{"formula": "Sc4SeTe3", "sg": "C2/m, monoclinic", "xc": "GGA-PBEsol", "E_f [eV per atom]": -1.30}
{"formula": "NbRuCu", "sg": "I4mm", "xc": "GGA-PBEsol", "E_f [eV per atom]": -0.08}
{"formula": "Al3As4In3P2", "sg": "C222, orthorhombic", "xc": "HSE", "remark": "doubtful: it includes the strain energy of another functional's geometry", "E_f [eV per atom]": -0.50}
{"formula": "Nb2Se3Ta", "sg": "R32, rhombohedral", "xc": "MS2", "remark": "doubtful: it includes the strain energy of another functional's geometry", "E_f [eV per atom]": -0.53}
{"formula": "Na2O4U", "sg": "Pbam, orthorhombic", "xc": "r²SCAN", "E_f [eV per atom]": -2.82, "experiment": "formation enthalpy -452.5 kcal/mol (α, 298 K)"}
{"formula": "In4GaAs5", "sg": "I-4", "xc": "r²SCAN", "E_f [eV per atom]": -0.40}
{"formula": "CoScSi2Ti", "sg": "C2/m, monoclinic", "xc": "HSE", "remark": "doubtful: it includes the strain energy of another functional's geometry", "E_f [eV per atom]": -0.74}
{"formula": "As4BeSn2Zn", "sg": "I-4, tetragonal", "xc": "r²SCAN", "E_f [eV per atom]": -0.26}
{"formula": "B27 SiTi", "xc": "r²SCAN", "E_f [eV per atom]": -0.80, "experiment": "formation enthalpy -39.2 kcal/mol (298 K)"}
{"formula": "SrCaIrGaO6", "sg": "Cm", "xc": "MACE-MPA-0 (machine-learned potential)", "E_f [eV per atom]": -2.06}
{"formula": "Bi3SSc6Te2", "sg": "C2/m, monoclinic", "xc": "HSE", "E_f [eV per atom]": -1.15}
{"formula": "GaMgPd", "sg": "I4mm, tetragonal", "xc": "MACE-MPA-0 (machine-learned potential)", "E_f [eV per atom]": -0.57}
{"formula": "CuIrS2", "sg": "C2/m", "xc": "MACE-MPA-0+D3(BJ) (machine-learned potential)", "E_f [eV per atom]": -0.31}
{"formula": "BrINbSe2", "sg": "P-1, triclinic", "case": "sheet, layer count 1", "xc": "LDA", "remark": "doubtful: it includes the strain energy of another functional's geometry", "E_f [eV per atom]": -0.82}
{"formula": "Cd3Cu6Ga2Mg", "sg": "P3m1, trigonal", "xc": "HSE", "remark": "doubtful: it includes the strain energy of another functional's geometry", "E_f [eV per atom]": -0.15}
{"formula": "Mg2N4SiTi", "sg": "Pmn21, orthorhombic", "xc": "r²SCAN", "E_f [eV per atom]": -1.42}
{"formula": "As3Fr2", "sg": "Fmmm, orthorhombic", "xc": "GGA-PBEsol", "E_f [eV per atom]": -0.37}
{"formula": "Ge4Si7Sn5", "sg": "Pm, monoclinic", "xc": "N12", "E_f [eV per atom]": 0.17}
{"formula": "Fe4Ni3Pt", "sg": "R3m, rhombohedral", "xc": "GGA-PBEsol", "E_f [eV per atom]": 0.07}
{"formula": "Ag3La4Sn", "sg": "I4/mmm, tetragonal", "xc": "r2SCAN+SOC", "remark": "doubtful: it includes the strain energy of another functional's geometry", "E_f [eV per atom]": -0.42}
{"formula": "Al2Ga3P5", "sg": "Imm2, orthorhombic", "xc": "r2SCAN+D3(BJ)-ATM", "remark": "doubtful: it includes the strain energy of another functional's geometry", "E_f [eV per atom]": -0.60}
{"formula": "Cd2Cu3Ga", "sg": "P63/mmc, hexagonal", "xc": "r²SCAN", "E_f [eV per atom]": -0.08}
{"formula": "AlAs2In2Sb", "sg": "Cm, monoclinic", "xc": "GGA-PBEsol", "E_f [eV per atom]": -0.18}
{"formula": "AsIn4NSb2", "sg": "Pm, monoclinic", "xc": "LAK", "remark": "doubtful: it includes the strain energy of another functional's geometry", "E_f [eV per atom]": -0.12}